Computed values

Al1 In1 Ir2 Mg2 Ti2 (No. 115) (-1% (001) biaxial strain) was studied in HSEsol, where its calculated band gap equals 1.17 eV. CrSn (P213) was studied in r²SCAN (remark: not the ground state; doubtful), where its E_form equals 0.25 eV atom⁻¹. Within PBEsol, HfNb3C2P2 (P3m1) is found to have a mean density of states in a window of roughly ±0.2 eV centred on EF of 0.244 states/eV per atom. Within HISS+SOC, As2 La1 Ni1 (No. 129) (+2% (001) biaxial strain) is found to have a volume per atom of 20.8 Å3/atom. Hg1 Se1 Te1 Zn1 (No. 25) was studied in PBEsol, where its volumetric mass density equals 6.940 g/cm3, its mean nearest-neighbour distance equals 2.569 Å, its a-axis lattice constant equals 4.274 Å, its b equals 4.326 Å, its c lattice constant equals 6.115 Å and its average Zn-site bond length (4 nearest neighbors) equals 2.557 Å. Within HSE06, Bi1 La1 O6 Pb1 Zr1 (No. 146) is found to have a strong optical absorption onset E_onset at 10 μm⁻¹ of 4.516 eV, a reflectance at 589 nm of 14.02 %, a refractive index at 589 nm of 2.197, an Im(ñ) at 589 nm of 0.000, a refractive index at 193 nm of 2.813 and an Im(ñ) at 193 nm of 1.077. Within EAM (force field), Au4 Pt4 Zr1 (No. 139) is found to have a modulus of rigidity (Hill average) of 19.90 GPa, a VRH-averaged elastic modulus E of 57.49 GPa, a C11 of 213.4 GPa, a C12 of 140.7 GPa, a C13 of 165.2 GPa and a C33 of 182.8 GPa. Within r²SCAN, Ba2Bi2O5 (Ima2) is found to have a volume per atom of 19.7 Å3/atom.